[r2SCAN meta-GGA] ordered CdSe₀.₂Te₀.₈ (space group R3m): average electron effective mass = 0.09 m_e
[HSE06@PBE] ordered Hf₀.₅Zr₀.₅O₂(010) slab (space group P2₁/m), film thickness 5.4 Å: electron affinity = 2.21 eV
[HSE06@PBE] cubic dirubidium selenide(111) slab, film thickness 13.8 Å: electron affinity = 1.12 eV
[WC] WSiC₂(112̄0) slab (space group R3m), film thickness 7.7 Å (remark: doubtful: it includes the strain energy of another functional's geometry): surface energy σ = 2.28 J/m^2